{"compound": "BN", "space_group": "F-43m", "system": "interstitial Fe", "method": "r2SCAN meta-GGA", "remark": "a lower state may be missing", "local magnetic moment on the Fe atom in charge state -1, within its PAW sphere [μ_B]": 0.94}
{"compound": "MgAl2O4 spinel", "system": "Fe atom occupying an Al lattice site (Fe_Al)", "method": "r2SCAN meta-GGA", "local magnetic moment on the Fe atom in charge state 0, within its PAW sphere [μ_B]": 4.13, "local magnetic moment on the Fe atom in charge state -1, within its PAW sphere [μ_B]": 3.60}